DFT results

Al(C2H5)Cl2/NiAl(100) (Al-terminated)
functional: RPBE//rev-vdW-DF2
remark: the same calculation in rev-vdW-DF2 missed its lab check
adsorption energy, with more negative values meaning stronger binding: -1.69 eV
formation energy taking Al(s), CH4(g), HCl(g) and H2(g) as the reference states: -2.19 eV

WCl5 adsorbed on aminated monoclinic HfO2(001), with 3.8 bridging NH2 and 3.8 bridging OH per nm², coverage 0.95 per nm², intact
functional: RPBE-D3//r²SCAN+rVV10
remark: not checked against measurements; partly dissociated, with a bond stretched by over 18%; the surface is metastable, as it has a lower form
Ead (negative values indicate attraction to the surface): -1.45 eV

AlMe2(OiPr) adsorbed on bare hexagonal La2O3(0001), molecular adsorption, coverage 0.83 nm⁻²
functional: rev-vdW-DF2//r²SCAN+rVV10
remark: not checked against measurements; counts from the monomer, though the vapour can be largely dimers
Ead (negative values indicate attraction to the surface): -2.67 eV

Co(EtCp)2 adsorbed on Si-terminated CoSi2(111) precovered with 2.0 (EtCp) per nm², 1.49 nm² cell
functional: r²SCAN+rVV10//rev-vdW-DF2
remark: the same calculation in rev-vdW-DF2 missed its lab check on clean surfaces; the search may have missed a lower arrangement of the layer
adsorption energy, with more negative values meaning stronger binding: -1.01 eV

Zr(NEtMe)4 adsorbed on GaN(0001), with NH2 on three in four of the top Ga atoms and NH3 on the rest, coverage 0.95 per nm², intact
functional: RPBE-D3//r²SCAN+rVV10
remark: not checked against measurements; the slab has an unscreened polarization field
Ead (negative values indicate attraction to the surface): -0.91 eV

N2 on fluorinated cubic bixbyite In2O3(111) with F_br at 3.4 nm⁻², molecular adsorption, coverage 0.56 nm⁻²
functional: RPBE-D3//r²SCAN+rVV10
remark: not checked against measurements
Ead (negative values indicate attraction to the surface): -0.15 eV

HCHO adsorbed on Ir(111) with a precoverage of 7.8 CO nm⁻², supercell area of 1.03 nm²
functional: r²SCAN+rVV10//rev-vdW-DF2
remark: the same calculation in rev-vdW-DF2 missed its lab check on clean surfaces; the layer rearranges into a higher form than its reference, and a lower one may exist
adsorption energy, with more negative values meaning stronger binding: -0.96 eV

RuO4 adsorbed on α-cristobalite SiO2(101) with 4.9 F per nm², molecular adsorption, coverage 0.61 nm⁻²
functional: rev-vdW-DF2//r²SCAN+rVV10
remark: not checked against measurements
Ead (negative values indicate attraction to the surface): -0.26 eV